We ran HSE on ZnVF5 (space group C2/c) and found that its largest absolute integrated magnetization in any V atomic sphere is 1.52 Bohr magnetons.

We ran r²SCAN on Na5Eu4Si4O16F (space group I-4) and found that its E_above_hull is 0.0 meV per atom, its energy of cohesion is 5.58 eV per atom and its density ρ is 4.88 g cm⁻³.

We ran r2SCAN+U+rVV10 on Na2CeCuCl8 (space group P-1) and found that its number of electrons in occupied 5d states per Ce atom is 1.9, its number of electrons in occupied 4f states per Ce atom is 1.0, its Ce 4f-band center vs. VBM (occupied states) is -1.30 eV, its number of electrons in occupied 3d states per Cu atom is 9.3, its Cu 3d-band center vs. VBM (occupied states) is -3.33 eV and its number of electrons in occupied 3p states per Cl atom is 5.5.

We ran r²SCAN on YHfAl4 (space group F-43m) and found that its shortest Al–Al distance is 2.69 Å, its shortest Hf–Al distance is 3.17 Å and its shortest Y–Al distance is 3.17 Å.

We ran HSE on Fe2Al9Si4O24 (space group C2/m) and found that its calculated min. direct gap is 0.67 eV.

When Ti2Fe12P7 (space group P-6) is calculated with r²SCAN, the shear modulus of elasticity is 114 GPa, the E-modulus is 281 GPa, the Poisson's ratio is 0.24, the density ρ is 6.82 g cm⁻³, the B is 179 GPa and the universal anisotropy index A^U is 0.05.

We ran r2SCAN+U on SrMgFe(PO4)2 (space group P-1) and found that its Bader partial charge averaged over Sr sites is 1.71 e, its Bader partial charge averaged over Mg sites is 1.78 e, its Bader partial charge averaged over Fe sites is 1.51 e, its Bader partial charge averaged over P sites is 3.87 e and its Bader partial charge averaged over O sites is -1.59 e.

When Na2HgI4 (space group Fd-3m) is calculated with r2SCAN shifted to the HSE06 gap + SOC, the long-wavelength index of refraction is 2.07, the high-frequency dielectric constant is 4.28, the refractive index n (λ = 589 nm) is 2.28, the direct optical absorption onset E_onset at 1 μm⁻¹ is 2.00 eV, the calculated absorption onset relative to the band gap is 0.04 eV and the direct optical absorption onset E_onset at 10 μm⁻¹ is 2.98 eV.

We ran HSE on Fr2Mg3F8 (space group C2/m) and found that its calculated band gap is 7.31 eV.

When FeNi2Rh5 (space group I4/mmm) is calculated with r²SCAN, the ΔEf is -0.03 eV per atom.

When Y8IrAu2 (space group C2/m) is calculated with r²SCAN, the ⟨V_Bader⟩(Y) is 20.5 Å3, the ⟨V_Bader⟩(Ir) is 46.2 Å3 and the ⟨V_Bader⟩(Au) is 42.2 Å3.

When Na2TlAsCl6 (space group R3) is calculated with r2SCAN+rVV10, the shortest As–Cl distance is 2.47 Å, the shortest Na–Cl distance is 2.73 Å and the shortest Tl–Cl distance is 3.06 Å.